tetragonal RhAl5 [I4/mcm, tetragonal], neutral V_{Al} center (2-fold site), 48-atom cell / r²SCAN / mean outward NN displacement Δr around the defect 0.065 angstrom / greatest distance moved by any host atom 0.122 angstrom
hexagonal Zr5ZnSn3 [P63/mcm, hexagonal] / HSE03 / density of states within about 0.4 eV of the Fermi energy 0.631 states/eV per atom
tetragonal tin monosulfide (SnS) [P4/nmm, tetragonal], (001) surface, 17.2 Å film / HSE06 (remark: doubtful: it includes the strain energy of another functional's geometry) / surface energy per unit area -0.1 J/m²
orthorhombic Na2CdBr2Cl2 [Cmmm, orthorhombic] / LDA / ΔE_mix vs. Cmmm Na2CdBr4 and Cmmm Na2CdCl4 -10.04 meV atom⁻¹
rhombohedral V3Mo3Sb2 [R32, rhombohedral], (10-10) surface, 10.1 Å film / r²SCAN / density of states within about 0.2 eV of the Fermi energy 0.783 states/eV per atom
tetragonal VRuNiGa [I-4m2, tetragonal], (100) surface, 7.6 Å film / PBEsol / WF 4.8 eV
K3In2Br5 [I4/mmm], neutral K vacancy (site 2 of 2), 30-atom cell, from the pure elements / r2SCAN+rVV10 (remark: doubtful: it includes the strain energy of another functional's geometry) / ΔEf 3.6 eV
Ca2LaYAg2Te6 [C2/m] / r²SCAN / E_form -1.4 eV/atom